Relaxed structures from a DFT study of these cases:
- the reaction Hf(NH2)3* + Cl* + NH3(g) → Hf(NH2)4* + HCl(g) at a top Hf atom (originally bonded to 4 O and 3 Cl) on chlorinated monoclinic HfO2(-111), with 9.2 Cl per nm²
- the reaction Hf(NH2)4* → Hf vacancy + Hf(NH2)4(g) at a top Hf atom (originally bonded to 4 O and 3 Cl) on chlorinated monoclinic HfO2(-111), with 9.2 Cl per nm²
- the reaction Hf* + 4 Cl* → Hf vacancy + HfCl4(g) at a top Hf atom (originally bonded to 4 O and 3 Cl) on chlorinated monoclinic HfO2(-111), with 9.2 Cl per nm²
- the reaction Hf* + 4 Cl* + 4 NH3(g) → Hf vacancy + Hf(NH2)4(g) + 4 HCl(g) at a top Hf atom (originally bonded to 4 O and 3 Cl) on chlorinated monoclinic HfO2(-111), with 9.2 Cl per nm²
- a top Hf atom (originally bonded to 4 O and 3 Cl) carrying 3 NH2 (the surface has 3 Cl fewer) on chlorinated monoclinic HfO2(-111), with 9.2 Cl per nm²
- a top Hf atom (originally bonded to 4 O and 3 Cl) carrying 4 NH2 (the surface has 4 Cl fewer) on chlorinated monoclinic HfO2(-111), with 9.2 Cl per nm²

They can include metastable forms and reference structures, such as a clean host or a free molecule. Learned potentials proposed many of the starting structures, and made any amorphous part.

A slab (Cl20H8Hf36N4O60), relaxed in r2SCAN+rVV10 with the first 42 atoms held:
128
Lattice="11.8704 0 0 -4.9449 11.0328 0 0 0 30" pbc="T T F"
Cl 4.511 2.11 6
Cl -1.092 5.788 6.001
Cl 5.171 9.465 6
Cl -0.351 2.509 6.469
Cl 5.913 6.187 6.468
Cl 0.31 9.863 6.469
Cl 7.944 3.608 6.684
Cl 2.34 7.286 6.684
Cl -3.265 10.963 6.684
Cl 7.888 0.628 6.99
Cl 2.283 4.305 6.99
Cl -3.322 7.982 6.99
O 10.39 0.469 8.192
Hf 9.594 2.335 8.177
O 4.785 4.146 8.191
Hf 3.989 6.012 8.177
O -0.821 7.824 8.192
Hf -1.616 9.69 8.177
Hf 3.752 2.41 8.281
Hf -1.853 6.087 8.281
Hf 4.413 9.765 8.281
O 4.139 0.48 8.472
O -1.466 4.158 8.473
O 4.799 7.835 8.473
Hf 6.124 0.074 8.667
Hf 0.519 3.752 8.666
Hf 6.784 7.429 8.666
O 1.78 2.051 8.759
O 8.045 5.729 8.76
O 2.44 9.406 8.759
Hf 0.452 0.42 8.874
Hf 6.717 4.098 8.874
Hf 1.112 7.775 8.874
O 5.896 2.092 9.122
O 0.29 5.77 9.121
O 6.556 9.447 9.121
O -0.585 2.196 9.509
O 5.681 5.873 9.509
O 0.076 9.551 9.509
O 8.383 2.891 9.671
O 2.777 6.569 9.671
O -2.828 10.246 9.671
O 3.757 2.934 10.388
O -1.842 6.603 10.386
O 4.432 10.279 10.367
O 6.615 0.198 10.735
O 1.012 3.863 10.748
O 7.296 7.549 10.741
O 0.23 0.287 10.986
O 6.493 3.963 10.995
O 0.882 7.652 10.981
Hf 6.134 9.352 11.232
Hf 5.431 2.048 11.276
Hf -0.16 5.712 11.278
O 4.859 7.768 11.414
O 4.189 0.412 11.451
O -1.411 4.076 11.464
Hf -0.275 2.31 11.635
Hf 0.368 9.666 11.624
Hf 8.525 3.479 11.677
Hf 5.988 6.008 11.688
Hf 2.93 7.165 11.672
Hf -2.686 10.839 11.677
O 4.065 5.374 11.847
O -1.548 9.053 11.844
Hf 8.387 0.061 11.91
O 9.677 1.659 11.866
Hf 2.813 3.769 11.971
Hf -2.788 7.406 11.981
O 1.763 1.843 12.289
O 8.055 5.478 12.279
O 2.408 9.19 12.259
O 7.222 1.906 12.509
O 1.636 5.61 12.473
O -3.977 9.268 12.506
O 5.134 10.118 12.835
O 4.498 2.843 12.892
O -1.098 6.541 12.876
O 6.122 6.553 13.646
O -0.168 2.881 13.681
O 0.54 10.25 13.661
O 8.876 3.47 13.777
O 3.264 7.331 13.754
O -2.323 10.962 13.773
O 2.389 3.711 14.14
O -3.235 7.378 14.142
O 3.072 11.022 14.056
O 0.233 0.173 14.293
Hf 1.576 1.719 14.393
Hf 7.754 5.38 14.428
Hf 2.235 9.035 14.381
O 0.862 7.44 14.513
Hf 7.742 1.985 14.56
O 6.486 3.713 14.566
Hf 2.169 5.763 14.577
Hf -3.516 9.386 14.569
Hf 5.224 10.631 14.741
O 4.157 5.301 14.891
O -1.513 8.975 14.878
Hf 4.512 3.379 14.96
O -2.14 5.278 15.043
Hf -1.12 7.032 14.955
Hf -0.707 10.79 15.149
O 9.662 1.488 15.181
O 3.459 1.655 15.223
Hf -1.387 3.405 15.182
O 4.057 9.058 15.372
Hf 4.872 7.117 15.53
N 6.656 9.374 15.92
Cl 0.345 5.1 16.226
N 6.792 6.099 16.207
Cl 6.038 1.366 16.253
N 2.859 6.684 16.42
H 7.049 10.093 16.54
Cl 0.357 2.117 16.636
Cl 1.02 9.444 16.639
H 6.245 8.714 16.658
H 6.53 5.342 16.84
H 7.41 6.694 16.761
Cl 8.532 3.356 16.884
Cl -2.554 10.599 16.904
H 2.364 7.387 16.957
H 3.121 5.955 17.087
Cl -1.923 7.264 17.282
Cl 4.267 3.793 17.402
N 5.199 7.706 17.536
H 4.496 8.25 18.023
H 5.721 7.184 18.227

A slab (Cl20H8Hf36N4O60), relaxed in r2SCAN+rVV10 with the first 42 atoms held:
128
Lattice="11.8704 0 0 -4.9449 11.0328 0 0 0 30" pbc="T T F"
Cl 4.511 2.11 6
Cl -1.092 5.788 6.001
Cl 5.171 9.465 6
Cl -0.351 2.509 6.469
Cl 5.913 6.187 6.468
Cl 0.31 9.863 6.469
Cl 7.944 3.608 6.684
Cl 2.34 7.286 6.684
Cl -3.265 10.963 6.684
Cl 7.888 0.628 6.99
Cl 2.283 4.305 6.99
Cl -3.322 7.982 6.99
O 10.39 0.469 8.192
Hf 9.594 2.335 8.177
O 4.785 4.146 8.191
Hf 3.989 6.012 8.177
O -0.821 7.824 8.192
Hf -1.616 9.69 8.177
Hf 3.752 2.41 8.281
Hf -1.853 6.087 8.281
Hf 4.413 9.765 8.281
O 4.139 0.48 8.472
O -1.466 4.158 8.473
O 4.799 7.835 8.473
Hf 6.124 0.074 8.667
Hf 0.519 3.752 8.666
Hf 6.784 7.429 8.666
O 1.78 2.051 8.759
O 8.045 5.729 8.76
O 2.44 9.406 8.759
Hf 0.452 0.42 8.874
Hf 6.717 4.098 8.874
Hf 1.112 7.775 8.874
O 5.896 2.092 9.122
O 0.29 5.77 9.121
O 6.556 9.447 9.121
O -0.585 2.196 9.509
O 5.681 5.873 9.509
O 0.076 9.551 9.509
O 8.383 2.891 9.671
O 2.777 6.569 9.671
O -2.828 10.246 9.671
O 3.759 2.915 10.375
O -1.835 6.62 10.377
O 4.422 10.277 10.391
O 6.632 0.187 10.739
O 1.01 3.863 10.731
O 7.281 7.562 10.754
O 0.227 0.293 10.984
O 6.485 3.946 10.997
O 0.893 7.663 10.985
Hf 5.467 2.019 11.23
Hf -0.159 5.722 11.277
Hf 6.104 9.37 11.275
O 4.199 0.415 11.443
O -1.408 4.086 11.456
O 4.854 7.758 11.454
Hf -0.285 2.309 11.62
Hf 0.381 9.672 11.639
Hf 8.527 3.484 11.669
Hf 5.986 6.001 11.693
Hf 2.922 7.147 11.693
Hf -2.68 10.847 11.664
O 9.674 1.677 11.846
Hf 2.769 3.771 11.925
O 4.055 5.343 11.852
O -1.539 9.065 11.852
Hf 8.432 0.049 11.974
Hf -2.796 7.422 11.959
O 8.062 5.493 12.222
O 1.748 1.836 12.289
O 2.418 9.177 12.312
O 7.23 1.88 12.526
O 1.614 5.602 12.48
O -3.969 9.3 12.502
O 4.494 2.82 12.835
O -1.095 6.55 12.868
O 5.146 10.161 12.891
O -0.125 2.894 13.658
O 6.081 6.402 13.675
O 0.529 10.296 13.672
O 8.849 3.533 13.755
O 3.285 7.23 13.765
O -2.336 11.011 13.775
O 2.438 3.733 14.079
O -3.231 7.363 14.095
O 3.055 11.011 14.173
Hf 1.535 1.702 14.41
Hf 7.762 5.373 14.388
Hf 2.264 9.004 14.409
O 0.205 0.089 14.513
O 6.49 3.696 14.513
O 0.871 7.453 14.523
Hf 7.752 2.001 14.57
Hf 2.22 5.771 14.637
Hf -3.522 9.382 14.56
Hf 4.51 3.323 14.745
O 9.713 1.576 14.919
Hf -1.116 7.042 14.92
O -1.506 8.99 14.856
Hf 5.163 10.653 14.956
Hf -1.363 3.442 15.146
O -2.134 5.292 15.057
Hf -0.729 10.806 15.151
O 3.413 1.713 15.296
O 4.131 5.152 15.339
O 4.072 8.975 15.325
Hf 4.967 7.096 15.733
N 6.745 8.678 15.809
Cl 0.332 5.187 16.243
Cl 5.915 1.581 16.306
N 6.86 5.882 16.276
H 7.346 7.985 16.262
N 2.799 6.836 16.452
Cl 0.415 2.252 16.61
H 6.48 9.246 16.626
Cl 1.019 9.588 16.635
H 6.527 5.053 16.76
Cl -2.682 10.576 16.836
Cl 8.623 3.224 16.879
H 7.533 6.273 16.937
H 2.269 7.584 16.885
H 2.995 6.183 17.206
Cl -2.016 7.294 17.246
Cl 5.109 10.901 17.396
N 5.083 7.253 17.774
H 5.924 7.207 18.334
H 4.375 7.727 18.321

A slab (Cl20H8Hf36N4O60), relaxed in r2SCAN+rVV10 with the first 42 atoms held:
128
Lattice="11.8704 0 0 -4.9449 11.0328 0 0 0 30" pbc="T T F"
Cl 4.511 2.11 6
Cl -1.092 5.788 6.001
Cl 5.171 9.465 6
Cl -0.351 2.509 6.469
Cl 5.913 6.187 6.468
Cl 0.31 9.863 6.469
Cl 7.944 3.608 6.684
Cl 2.34 7.286 6.684
Cl -3.265 10.963 6.684
Cl 7.888 0.628 6.99
Cl 2.283 4.305 6.99
Cl -3.322 7.982 6.99
O 10.39 0.469 8.192
Hf 9.594 2.335 8.177
O 4.785 4.146 8.191
Hf 3.989 6.012 8.177
O -0.821 7.824 8.192
Hf -1.616 9.69 8.177
Hf 3.752 2.41 8.281
Hf -1.853 6.087 8.281
Hf 4.413 9.765 8.281
O 4.139 0.48 8.472
O -1.466 4.158 8.473
O 4.799 7.835 8.473
Hf 6.124 0.074 8.667
Hf 0.519 3.752 8.666
Hf 6.784 7.429 8.666
O 1.78 2.051 8.759
O 8.045 5.729 8.76
O 2.44 9.406 8.759
Hf 0.452 0.42 8.874
Hf 6.717 4.098 8.874
Hf 1.112 7.775 8.874
O 5.896 2.092 9.122
O 0.29 5.77 9.121
O 6.556 9.447 9.121
O -0.585 2.196 9.509
O 5.681 5.873 9.509
O 0.076 9.551 9.509
O 8.383 2.891 9.671
O 2.777 6.569 9.671
O -2.828 10.246 9.671
O 3.751 2.938 10.398
O -1.834 6.596 10.383
O 4.43 10.269 10.365
O 6.613 0.196 10.731
O 7.296 7.547 10.741
O 1.015 3.867 10.753
O 0.225 0.291 10.983
O 6.487 3.956 10.995
O 0.884 7.65 10.981
Hf 6.134 9.347 11.223
Hf 5.425 2.051 11.284
Hf -0.15 5.71 11.277
O 4.191 0.412 11.436
O 4.861 7.765 11.43
O -1.408 4.072 11.47
Hf -0.281 2.312 11.636
Hf 0.363 9.664 11.623
Hf 8.526 3.473 11.678
Hf 5.994 5.992 11.683
Hf 2.931 7.168 11.693
Hf -2.684 10.856 11.66
Hf 8.375 0.061 11.898
O 9.674 1.65 11.86
O 4.06 5.374 11.867
O -1.55 9.056 11.851
Hf 2.808 3.768 11.988
Hf -2.785 7.394 11.974
O 1.74 1.847 12.308
O 8.074 5.459 12.267
O 2.386 9.191 12.276
O 7.215 1.898 12.506
O 1.641 5.618 12.495
O -3.971 9.294 12.481
O 5.124 10.113 12.832
O 4.48 2.828 12.91
O -1.085 6.534 12.868
O 6.154 6.489 13.619
O -0.18 2.857 13.694
O 0.522 10.293 13.675
O 8.859 3.451 13.78
O 3.265 7.372 13.809
O -2.321 11.008 13.754
O 3.076 11.01 14.031
O -3.205 7.366 14.104
O 2.386 3.72 14.166
O 0.206 0.143 14.446
Hf 1.549 1.714 14.43
Hf 7.726 5.348 14.436
Hf 2.182 9.052 14.416
O 0.845 7.447 14.52
Hf -3.476 9.419 14.518
Hf 7.735 1.964 14.561
O 6.464 3.686 14.574
Hf 2.17 5.782 14.603
H 6.614 7.922 14.65
Hf 5.164 10.555 14.729
O -1.493 8.98 14.849
Hf -1.146 7.018 14.939
Hf 4.482 3.395 14.982
O -2.162 5.258 15.036
O 4.144 5.332 14.973
O 9.658 1.454 15.171
Hf -1.405 3.383 15.191
Hf -0.724 10.799 15.164
O 3.425 1.659 15.297
N 6.484 8.758 15.254
O 3.891 9.146 15.55
Hf 4.781 7.178 15.725
Cl 0.309 5.124 16.213
N 6.711 6.04 16.238
Cl 6.041 1.339 16.26
H 6.584 8.543 16.262
N 2.774 6.697 16.509
Cl 0.34 2.171 16.668
Cl 0.882 9.43 16.682
H 6.433 5.237 16.805
H 7.353 6.555 16.843
Cl -2.815 10.506 16.791
Cl 8.517 3.333 16.884
H 2.228 7.376 17.026
H 2.995 5.948 17.17
Cl -2.02 7.259 17.249
Cl 4.285 3.775 17.436
N 5.211 7.779 17.661
H 4.582 8.396 18.162
H 5.754 7.269 18.343

A slab (Cl20H8Hf36N4O60), relaxed in r2SCAN+rVV10 with the first 42 atoms held:
128
Lattice="11.8704 0 0 -4.9449 11.0328 0 0 0 30" pbc="T T F"
Cl 4.511 2.11 6
Cl -1.092 5.788 6.001
Cl 5.171 9.465 6
Cl -0.351 2.509 6.469
Cl 5.913 6.187 6.468
Cl 0.31 9.863 6.469
Cl 7.944 3.608 6.684
Cl 2.34 7.286 6.684
Cl -3.265 10.963 6.684
Cl 7.888 0.628 6.99
Cl 2.283 4.305 6.99
Cl -3.322 7.982 6.99
O 10.39 0.469 8.192
Hf 9.594 2.335 8.177
O 4.785 4.146 8.191
Hf 3.989 6.012 8.177
O -0.821 7.824 8.192
Hf -1.616 9.69 8.177
Hf 3.752 2.41 8.281
Hf -1.853 6.087 8.281
Hf 4.413 9.765 8.281
O 4.139 0.48 8.472
O -1.466 4.158 8.473
O 4.799 7.835 8.473
Hf 6.124 0.074 8.667
Hf 0.519 3.752 8.666
Hf 6.784 7.429 8.666
O 1.78 2.051 8.759
O 8.045 5.729 8.76
O 2.44 9.406 8.759
Hf 0.452 0.42 8.874
Hf 6.717 4.098 8.874
Hf 1.112 7.775 8.874
O 5.896 2.092 9.122
O 0.29 5.77 9.121
O 6.556 9.447 9.121
O -0.585 2.196 9.509
O 5.681 5.873 9.509
O 0.076 9.551 9.509
O 8.383 2.891 9.671
O 2.777 6.569 9.671
O -2.828 10.246 9.671
O 3.762 2.915 10.376
O -1.833 6.628 10.358
O 4.41 10.277 10.401
O 1.007 3.87 10.73
O 7.279 7.562 10.743
O 6.632 0.179 10.751
O 0.228 0.299 10.98
O 6.483 3.94 10.994
O 0.895 7.669 10.986
Hf 5.462 2.014 11.241
Hf -0.159 5.72 11.264
Hf 6.101 9.382 11.269
O 4.204 0.412 11.446
O -1.415 4.08 11.439
O 4.863 7.761 11.449
Hf -0.295 2.308 11.619
Hf 8.529 3.468 11.665
Hf 5.989 5.993 11.656
Hf 2.922 7.179 11.703
Hf 0.4 9.664 11.68
Hf -2.673 10.857 11.657
O 9.665 1.671 11.858
Hf 2.772 3.78 11.916
O 4.065 5.351 11.858
Hf -2.796 7.429 11.932
O -1.534 9.066 11.868
Hf 8.411 0.019 12.009
O 8.053 5.491 12.207
O 1.743 1.852 12.282
O 2.425 9.169 12.371
O 7.224 1.869 12.545
O 1.621 5.617 12.469
O -3.968 9.31 12.486
O 4.488 2.834 12.845
O -1.144 6.501 12.834
O 5.162 10.182 12.888
O -0.129 2.908 13.656
O 6.112 6.432 13.656
O 0.534 10.345 13.69
O 2.606 0.015 13.761
O 8.844 3.541 13.756
O 3.343 7.211 13.767
O 2.433 3.762 14.07
O -3.213 7.373 14.072
O 3.057 11.004 14.241
O 0.784 7.485 14.31
Hf 1.538 1.728 14.404
Hf 7.811 5.366 14.363
O 0.209 0.107 14.499
O 6.473 3.738 14.48
Hf -3.502 9.405 14.534
Hf 7.728 2.01 14.58
Hf 2.175 5.809 14.594
Hf 2.267 8.941 14.594
Hf 4.484 3.397 14.75
O -1.506 9.027 14.844
O 9.695 1.609 14.932
Hf -1.133 7.075 14.865
Hf 5.179 10.706 14.935
Hf -1.362 3.456 15.149
O -2.126 5.306 15.064
Hf -0.726 10.858 15.138
O 3.413 1.767 15.285
O 4.222 8.96 15.254
O 4.053 5.241 15.392
Hf 5.108 7.112 15.465
N 6.836 8.624 15.804
Cl 0.341 5.189 16.215
N 6.853 5.858 16.235
N 2.357 7.292 16.202
Cl 5.893 1.695 16.326
H 7.492 8.029 16.319
Cl 0.397 2.262 16.61
H 6.478 9.198 16.578
H 6.527 5.006 16.68
H 1.502 7.358 16.739
Cl 0.902 9.73 16.695
Cl -2.71 10.619 16.806
Cl 8.628 3.251 16.891
H 7.458 6.279 16.938
H 3.097 7.231 16.917
Cl -1.95 7.318 17.226
Cl 5.131 10.857 17.39
N 4.857 7.326 17.514
H 4.591 8.216 17.925
H 5.271 6.759 18.241

A slab (Cl20H8Hf36N4O60), relaxed in r2SCAN+rVV10 with the first 42 atoms held:
128
Lattice="11.8704 0 0 -4.9449 11.0328 0 0 0 30" pbc="T T F"
Cl 4.511 2.11 6
Cl -1.092 5.788 6.001
Cl 5.171 9.465 6
Cl -0.351 2.509 6.469
Cl 5.913 6.187 6.468
Cl 0.31 9.863 6.469
Cl 7.944 3.608 6.684
Cl 2.34 7.286 6.684
Cl -3.265 10.963 6.684
Cl 7.888 0.628 6.99
Cl 2.283 4.305 6.99
Cl -3.322 7.982 6.99
O 10.39 0.469 8.192
Hf 9.594 2.335 8.177
O 4.785 4.146 8.191
Hf 3.989 6.012 8.177
O -0.821 7.824 8.192
Hf -1.616 9.69 8.177
Hf 3.752 2.41 8.281
Hf -1.853 6.087 8.281
Hf 4.413 9.765 8.281
O 4.139 0.48 8.472
O -1.466 4.158 8.473
O 4.799 7.835 8.473
Hf 6.124 0.074 8.667
Hf 0.519 3.752 8.666
Hf 6.784 7.429 8.666
O 1.78 2.051 8.759
O 8.045 5.729 8.76
O 2.44 9.406 8.759
Hf 0.452 0.42 8.874
Hf 6.717 4.098 8.874
Hf 1.112 7.775 8.874
O 5.896 2.092 9.122
O 0.29 5.77 9.121
O 6.556 9.447 9.121
O -0.585 2.196 9.509
O 5.681 5.873 9.509
O 0.076 9.551 9.509
O 8.383 2.891 9.671
O 2.777 6.569 9.671
O -2.828 10.246 9.671
O 3.76 2.905 10.397
O -1.874 6.574 10.415
O 4.454 10.271 10.372
O 6.614 0.193 10.73
O 1 3.854 10.741
O 7.289 7.539 10.754
O 0.24 0.287 10.997
O 6.495 3.975 10.957
O 0.877 7.635 10.996
Hf 5.446 2.025 11.275
Hf -0.186 5.701 11.278
Hf 6.129 9.368 11.267
O 4.212 0.412 11.529
O -1.418 4.084 11.549
Hf 5.971 5.966 11.548
O 4.869 7.759 11.451
Hf -0.266 2.305 11.64
Hf 0.401 9.646 11.642
Hf 8.513 3.462 11.709
Hf 2.913 7.182 11.705
Hf -2.676 10.822 11.687
O 9.67 1.682 11.842
O 4.045 5.376 11.784
O -1.555 9.044 11.804
Hf 8.389 0.078 11.903
Hf 2.827 3.757 11.98
Hf -2.781 7.432 12.028
O 2.461 9.199 12.233
O 1.785 1.831 12.316
O 7.929 5.492 12.367
O 7.222 1.956 12.459
O 1.584 5.55 12.479
O -3.967 9.275 12.546
O 4.603 2.954 12.891
O -1.09 6.572 12.917
O 5.167 10.158 12.876
O 0.5 10.003 13.644
O -0.193 2.686 13.67
O 3.024 7.247 13.746
O -2.348 10.956 13.795
O 8.787 3.503 13.874
O 8.014 0.011 13.973
Cl 5.654 6.469 14.035
O 2.57 3.741 14.12
O 8.56 7.346 14.158
Hf 1.474 1.653 14.425
Hf 7.841 5.36 14.513
Hf 1.896 5.694 14.543
Hf 2.247 9.008 14.458
O 0.224 0.059 14.604
Hf 7.637 1.882 14.653
Hf -3.462 9.353 14.675
Hf 5.093 10.62 14.824
O 5.642 1.379 14.853
O -1.491 8.907 14.922
Hf 4.512 3.12 14.985
Hf -1.037 6.94 15.039
O 0.935 7.471 15.046
O 0.113 5.04 15.061
Hf -0.675 10.856 15.1
Hf -1.341 3.513 15.203
O 6.6 3.765 15.177
O 9.658 1.515 15.271
O -2.26 5.319 15.306
O 3.26 1.663 15.435
O 3.812 9.308 15.579
Cl 6.515 8.839 16.214
Cl 3.601 5.371 16.344
Cl 0.511 2.501 16.66
N 7.331 5.786 16.67
Cl 0.951 9.928 16.736
H 6.465 6.315 16.776
N 7.506 1.672 16.881
Cl -2.602 10.476 16.896
H 6.789 0.993 17.121
H 8.382 1.294 17.217
N 9.332 3.612 17.184
H 8.051 6.328 17.152
N 5.047 2.958 17.258
Hf 7.079 3.748 17.397
Cl -1.347 7.043 17.48
H 4.956 1.99 17.555
H 9.68 4.496 17.572
H 9.666 2.888 17.817
H 4.375 3.456 17.837
Cl 7.013 4.142 19.706

A slab (Cl20H8Hf36N4O60), relaxed in r2SCAN+rVV10 with the first 42 atoms held:
128
Lattice="11.8704 0 0 -4.9449 11.0328 0 0 0 30" pbc="T T F"
Cl 4.511 2.11 6
Cl -1.092 5.788 6.001
Cl 5.171 9.465 6
Cl -0.351 2.509 6.469
Cl 5.913 6.187 6.468
Cl 0.31 9.863 6.469
Cl 7.944 3.608 6.684
Cl 2.34 7.286 6.684
Cl -3.265 10.963 6.684
Cl 7.888 0.628 6.99
Cl 2.283 4.305 6.99
Cl -3.322 7.982 6.99
O 10.39 0.469 8.192
Hf 9.594 2.335 8.177
O 4.785 4.146 8.191
Hf 3.989 6.012 8.177
O -0.821 7.824 8.192
Hf -1.616 9.69 8.177
Hf 3.752 2.41 8.281
Hf -1.853 6.087 8.281
Hf 4.413 9.765 8.281
O 4.139 0.48 8.472
O -1.466 4.158 8.473
O 4.799 7.835 8.473
Hf 6.124 0.074 8.667
Hf 0.519 3.752 8.666
Hf 6.784 7.429 8.666
O 1.78 2.051 8.759
O 8.045 5.729 8.76
O 2.44 9.406 8.759
Hf 0.452 0.42 8.874
Hf 6.717 4.098 8.874
Hf 1.112 7.775 8.874
O 5.896 2.092 9.122
O 0.29 5.77 9.121
O 6.556 9.447 9.121
O -0.585 2.196 9.509
O 5.681 5.873 9.509
O 0.076 9.551 9.509
O 8.383 2.891 9.671
O 2.777 6.569 9.671
O -2.828 10.246 9.671
O 3.765 2.904 10.394
O -1.878 6.575 10.417
O 4.453 10.272 10.373
O 6.614 0.193 10.726
O 0.998 3.854 10.738
O 7.289 7.538 10.756
O 0.239 0.283 10.996
O 6.495 3.975 10.957
O 0.876 7.639 10.994
Hf 5.456 2.018 11.261
Hf -0.191 5.704 11.277
Hf 6.128 9.368 11.267
O 4.215 0.415 11.528
Hf 5.97 5.966 11.55
O 4.869 7.759 11.45
Hf -0.267 2.299 11.638
O -1.419 4.084 11.552
Hf 0.399 9.647 11.649
Hf 8.51 3.463 11.716
Hf 2.912 7.188 11.705
Hf -2.675 10.819 11.69
O 9.67 1.683 11.846
O 4.045 5.374 11.786
O -1.555 9.041 11.808
Hf 8.389 0.08 11.908
Hf 2.808 3.766 11.958
Hf -2.787 7.429 12.036
O 2.46 9.204 12.236
O 1.791 1.826 12.302
O 7.924 5.488 12.38
O 7.22 1.954 12.455
O 1.583 5.558 12.466
O -3.964 9.273 12.55
O 4.611 2.965 12.884
O -1.089 6.573 12.917
O 5.17 10.161 12.874
O -0.18 2.687 13.662
O 3.025 7.25 13.742
O 0.498 10.008 13.651
O -2.332 10.958 13.799
O 8.776 3.501 13.885
O 8.022 0.016 13.978
Cl 5.66 6.483 14.038
O 2.559 3.734 14.079
O 8.567 7.342 14.17
Hf 1.492 1.657 14.419
Hf 7.826 5.347 14.539
Hf 1.9 5.696 14.533
Hf 2.25 9.013 14.464
O 0.236 0.06 14.598
Hf 7.641 1.882 14.676
Hf -3.451 9.356 14.679
O 5.651 1.382 14.849
Hf 5.106 10.622 14.822
Hf 4.533 3.128 14.9
O -1.484 8.909 14.941
Hf -1.04 6.937 15.033
O 0.934 7.466 15.036
O 0.114 5.042 15.051
Hf -0.664 10.865 15.126
Hf -1.322 3.512 15.191
O 6.574 3.752 15.201
O 9.683 1.521 15.265
O -2.261 5.312 15.304
O 3.284 1.69 15.421
O 3.83 9.302 15.569
Cl 6.531 8.834 16.22
Cl 3.607 5.315 16.295
Cl 0.542 2.507 16.643
N 7.365 5.756 16.708
Cl 0.987 9.921 16.723
H 6.464 6.22 16.833
N 7.58 1.657 16.879
Cl -2.596 10.5 16.895
H 6.816 1.064 17.189
H 8.437 1.228 17.207
N 9.46 3.636 17.231
H 8.056 6.36 17.156
Hf 7.264 3.732 17.533
Cl -1.328 7.024 17.491
H 9.839 4.528 17.573
Cl 4.949 2.889 17.743
H 9.827 2.915 17.848
N 7.412 3.935 19.521
H 8.202 4.321 20.022
H 6.675 3.742 20.186

A slab (Cl20H8Hf36N4O60), relaxed in r2SCAN+rVV10 with the first 42 atoms held:
128
Lattice="11.8704 0 0 -4.9449 11.0328 0 0 0 30" pbc="T T F"
Cl 4.511 2.11 6
Cl -1.092 5.788 6.001
Cl 5.171 9.465 6
Cl -0.351 2.509 6.469
Cl 5.913 6.187 6.468
Cl 0.31 9.863 6.469
Cl 7.944 3.608 6.684
Cl 2.34 7.286 6.684
Cl -3.265 10.963 6.684
Cl 7.888 0.628 6.99
Cl 2.283 4.305 6.99
Cl -3.322 7.982 6.99
O 10.39 0.469 8.192
Hf 9.594 2.335 8.177
O 4.785 4.146 8.191
Hf 3.989 6.012 8.177
O -0.821 7.824 8.192
Hf -1.616 9.69 8.177
Hf 3.752 2.41 8.281
Hf -1.853 6.087 8.281
Hf 4.413 9.765 8.281
O 4.139 0.48 8.472
O -1.466 4.158 8.473
O 4.799 7.835 8.473
Hf 6.124 0.074 8.667
Hf 0.519 3.752 8.666
Hf 6.784 7.429 8.666
O 1.78 2.051 8.759
O 8.045 5.729 8.76
O 2.44 9.406 8.759
Hf 0.452 0.42 8.874
Hf 6.717 4.098 8.874
Hf 1.112 7.775 8.874
O 5.896 2.092 9.122
O 0.29 5.77 9.121
O 6.556 9.447 9.121
O -0.585 2.196 9.509
O 5.681 5.873 9.509
O 0.076 9.551 9.509
O 8.383 2.891 9.671
O 2.777 6.569 9.671
O -2.828 10.246 9.671
O 3.76 2.932 10.387
O -1.861 6.573 10.407
O 4.445 10.29 10.375
O 6.612 0.184 10.731
O 0.999 3.855 10.743
O 7.287 7.548 10.743
O 0.237 0.29 10.992
O 6.488 3.984 10.967
O 0.889 7.637 10.993
Hf 5.441 2.029 11.278
Hf -0.175 5.698 11.287
Hf 6.108 9.378 11.258
O 4.847 7.768 11.4
O 4.214 0.401 11.501
O -1.421 4.095 11.543
Hf -0.272 2.314 11.648
Hf 5.98 5.981 11.554
Hf 0.407 9.634 11.615
Hf 8.506 3.478 11.722
Hf 2.922 7.182 11.716
Hf -2.673 10.833 11.665
O -1.556 9.047 11.824
Hf 8.387 0.1 11.918
O 9.668 1.696 11.852
O 4.075 5.378 11.874
Hf 2.83 3.748 11.985
Hf -2.767 7.412 12.006
O 1.785 1.827 12.301
O 2.463 9.207 12.251
O 7.222 1.956 12.436
O 7.933 5.515 12.362
O 1.594 5.541 12.488
O -3.975 9.275 12.511
O 4.513 2.858 12.884
O -1.053 6.598 12.913
O 5.176 10.187 12.886
O 0.462 9.952 13.636
O -0.179 2.715 13.673
O 3.025 7.252 13.755
O -2.337 10.938 13.777
O 8.812 3.53 13.88
O 8.001 0.04 13.994
Cl 5.822 6.838 13.992
O -3.164 7.391 14.145
O 2.536 3.703 14.156
Hf 1.498 1.697 14.411
Hf 7.784 5.352 14.54
Hf 1.865 5.712 14.547
Hf 2.283 9.016 14.46
O 0.246 0.09 14.612
Hf -3.516 9.362 14.567
Hf 7.612 1.952 14.657
O 6.449 3.812 14.746
O 5.638 1.379 14.844
Hf 5.096 10.674 14.838
Hf 4.506 3.107 15.013
O 0.895 7.521 14.996
Hf -0.622 10.856 15.038
O 0.083 5.105 15.106
Hf -1.097 7.001 15.084
Hf -1.351 3.556 15.229
O 9.654 1.555 15.27
O -2.282 5.364 15.284
O -1.699 9.091 15.387
O 3.233 1.544 15.547
O 3.889 9.29 15.549
Cl 3.665 5.41 16.233
Cl 6.76 9.015 16.414
Cl 0.545 2.495 16.646
N 7.318 5.625 16.668
Cl 0.965 9.978 16.73
N 7.487 1.779 16.832
H 6.423 6.068 16.876
H 6.784 1.097 17.094
H 8.01 6.229 17.116
H 8.36 1.413 17.197
N 5.169 3.05 17.215
N 9.441 3.686 17.213
H 5.053 2.086 17.521
Cl -1.225 6.966 17.522
H 9.797 4.585 17.562
H 4.508 3.569 17.789
H 9.799 2.996 17.871
Hf 7.2 3.719 17.883
Cl 5.959 5.168 19.364
Cl 8.017 2.596 19.821
